Calculated properties

Within ωB97X-D3(BJ), gaseous IrCp(CO)(PMe3)⁻ (doublet, anion of: carbonyl(cyclopentadienyl)(trimethylphosphine)iridium) (remark: the ion is at best metastable) is found to have a Hirshfeld partial charge on iridium of -0.10 e, a q_Hirshfeld(Cp) of -0.56 e, a Hirshfeld partial charge on the carbonyl (CO) ligand of -0.34 e, a Hirshfeld charge on the trimethylphosphine ligand of 0.00 e, a Hirshfeld ρ_s(Ir) of 0.47 and a Hirshfeld spin population of the cyclopentadienyl (Cp) group of 0.21. gaseous IrO2Cl2 (name: dichlorodioxoiridium) was studied in ωB97X-D3(BJ), where its Hirshfeld partial charge on iridium equals 0.62 e, its Hirshfeld partial charge on each oxygen atom equals -0.21 e, its Hirshfeld partial charge on each chlorine atom equals -0.10 e, its Hirshfeld ρ_s(Ir) equals 0.35, its spin population (Hirshfeld) of each oxygen atom equals 0.35 and its spin population (Hirshfeld) of each chlorine atom equals -0.03.